## IrTi7 in #10
r2SCAN results
shortest interatomic distance involving Ir: 2.660 Å